Crystal & Symmetry & Functional & Result \\
\hline
Ba$_{3}$ZnGa & No. 63 & r2SCAN+rVV10 & avg. Bader charge (Ba) 0.89 e; avg. Bader charge (Zn) -1.12 e; avg. Bader charge (Ga) -1.54 e \\
Sr2MgSbO6 & R-3 & DFT (r2SCAN) & avg. Bader charge (Sr) 1.64 e; avg. Bader charge (Mg) 1.77 e; avg. Bader charge (Sb) 3.08 e; avg. Bader charge (O) -1.35 e \\
Co$_{3}$Ge$_{2}$ & No. 63 & DFT (r2SCAN) & avg. Bader charge (Co) -0.01 e; avg. Bader charge (Ge) 0.01 e \\
Y6Ni2Pt & Immm & DFT (r2SCAN) & avg. Bader charge (Y) 1.13 e; avg. Bader charge (Ni) -1.90 e; avg. Bader charge (Pt) -2.99 e \\
WCo3 & Pmmn & DFT (r2SCAN) & avg. Bader charge (W) 0.67 e; avg. Bader charge (Co) -0.22 e \\
AcFePuO$_{6}$ & No. 149 & r2SCAN+U & avg. Bader charge (Fe) 1.92 e; avg. Bader charge (Ac) 2.41 e; avg. Bader charge (Pu) 2.66 e; avg. Bader charge (O) -1.17 e \\
Ba8Pd2PtAu & P2/m & DFT (r2SCAN) & avg. Bader charge (Ba) 0.91 e; avg. Bader charge (Pd) -1.80 e; avg. Bader charge (Pt) -1.96 e; avg. Bader charge (Au) -1.73 e \\
CuAlSi & No. 216 & DFT (r2SCAN) & avg. Bader charge (Cu) -1.51 e; avg. Bader charge (Al) 1.95 e; avg. Bader charge (Si) -0.44 e \\
CrN & No. 194 & DFT (r2SCAN) & avg. Bader charge (Cr) 1.56 e; avg. Bader charge (N) -1.56 e \\
CaAlAs & Pnma & DFT (r2SCAN) & avg. Bader charge (Ca) 1.43 e; avg. Bader charge (Al) 0.66 e; avg. Bader charge (As) -2.09 e \\
Mo$_{2}$Mn$_{4}$Ga$_{3}$C$_{3}$ & No. 15 & DFT (r2SCAN) & avg. Bader charge (Mo) 0.98 e; avg. Bader charge (Mn) 0.85 e; avg. Bader charge (Ga) -0.33 e; avg. Bader charge (C) -1.45 e \\
Zr$_{2}$SnC MAX phase & - & DFT (r2SCAN) & avg. Bader charge (Zr) 1.61 e; avg. Bader charge (Sn) -1.00 e; avg. Bader charge (C) -2.21 e \\
La$_{2}$CoGe$_{3}$ & No. 69 & DFT (r2SCAN) & avg. Bader charge (La) 1.51 e; avg. Bader charge (Co) -0.47 e; avg. Bader charge (Ge) -0.85 e \\
Ba$_{3}$Sc$_{2}$F$_{12}$ & No. 127 & DFT (r2SCAN) & avg. Bader charge (Ba) 1.75 e; avg. Bader charge (Sc) 2.24 e; avg. Bader charge (F) -0.81 e \\
Mg$_{4}$Pt$_{7}$Ga$_{6}$ & No. 229 & DFT (r2SCAN) & avg. Bader charge (Mg) 1.65 e; avg. Bader charge (Pt) -1.27 e; avg. Bader charge (Ga) 0.38 e \\
NaGd(NH2)4 & C2/c & DFT (r2SCAN) & avg. Bader charge (Na) 0.87 e; avg. Bader charge (Gd) 2.14 e; avg. Bader charge (N) -1.40 e; avg. Bader charge (H) 0.32 e \\